Calculated properties

MgCl2 bulk phase [R-3m], etch reaction MgCl2(s) + Hdmae(g) → MgCl(dmae)(g) + HCl(g) (dmae = 2-dimethylaminoethoxide) by r2SCAN+rVV10 -> overall reaction energy per atom removed 2.68 eV